Calculated properties

At the HSE level, Mo₂Ge (space group P3̄m1, #164) shows a density of states N(E) averaged over approximately EF ± 0.2 eV of 0.613 states/eV per atom and an average electron speed at the Fermi level of 6.201 10⁵ m/s.
According to r²SCAN+SOC, Cu₅In (space group R32, #155) has a density of states N(E) averaged over approximately EF ± 0.2 eV of 0.283 states/eV per atom.
According to HSE12s, LaHfC (space group Pmmn, #59) has a density of states N(E) averaged over approximately EF ± 0.2 eV of 0.754 states/eV per atom.
At the rVV10 level, NaSbS3 (space group Cmc21) shows a density of states N(E) averaged over approximately EF ± 0.2 eV of 0.300 states/eV per atom.